| Compound | Symmetry | Method | Result |
|---|---|---|---|
| Mn4Nb2O9 | Cc | r²SCAN+U | electron mass (at 11° from a) 7.0 m_e; electron mass (along b) 8.0 m_e; electron mass (at 11° from the normal to the ab plane) 16 m_e |
| Cs2P3Se6 | P2_1/c | r²SCAN+rVV10 | electron mass (at 13° from the normal to the ab plane) 1.2 m_e; electron mass (across that direction) 0.43 m_e |
| Au2HfTe3 | C2/m | r²SCAN+rVV10 | electron mass (along b) 0.34 m_e; electron mass (at 13° from the normal to the ab plane) 0.55 m_e; electron mass (at 13° from a) 0.86 m_e |
| PbBi2NiO6 | R3 | r²SCAN+U | electron mass (in the ab plane) 4.5 m_e; electron mass (along c) 1.4 m_e |